- PtAg2 (P2/m), (100) surface, 20.8 Å film: BEEF-vdW electronic density of states near the Fermi level (within about 0.2 eV) 0.409 states/eV per atom
- (11-20)-oriented NiAg2Al5 surface (#160), film thickness 7.1 Å: r²SCAN (remark: doubtful: the cells may differ in a second way, such as a distortion that only some of them made, so their differences needn't come from the stated change) workfunction 4.22 eV
- CdSe (Fm-3m), Sr substituting for Cd, 1 in 16: HSE06 (remark: doubtful: it includes the strain energy of another functional's geometry) substitution energy E_sub -3.07 eV
- (110)-oriented TiNb2CN2 surface (#139), film thickness 8.7 Å: MACE-MPA-0 (machine-learned potential) surface energy per unit area 1.36 J/m²
- HfZrSSe3 (Cm), sheet, 1 layer: SCAN (remark: doubtful: it includes the strain energy of another functional's geometry) formation energy from the elements -1.56 eV/atom
- Cd2ZnS2Se (#8), neutral Cd_{Zn} defect (site 1 of 2), 24-site supercell: HSE06 average outward relaxation of the first-neighbor shell around the defect 0.135 angstrom, largest atomic shift in the host crystal 0.153 angstrom
- La4SnPTe2 (#10), neutral P_{Te} defect (site 2 of 2), 32-site supercell: PBEsol electronic density of states near the Fermi level (within about 0.4 eV) 0.378 states/eV per atom
- CdZn6Se7 (#160), neutral V_{Zn} defect (site 3 of 6), 42-site supercell, all Δμ = 0 relative to the elemental phases: LDA (remark: doubtful: it includes the strain energy of another functional's geometry) formation energy E_f 3.31 eV
- ZnGa2SnN4 (#82), neutral Sn_{Zn} defect, 40-site supercell, all Δμ = 0 relative to the elemental phases: r²SCAN formation energy E_f 3.38 eV
- In2NP (#156), neutral V_{In} defect (site 4 of 6), 36-site supercell: r²SCAN average outward relaxation of the first-neighbor shell around the defect 0.412 angstrom, largest atomic shift in the host crystal 0.659 angstrom
- La2Zr2O5Te2 (I4/mmm): r²SCAN effective mass of electrons 0.81 m0
- (311)-oriented L12 NbIr3 surface, film thickness 4.7 Å: HSE06 workfunction 4.89 eV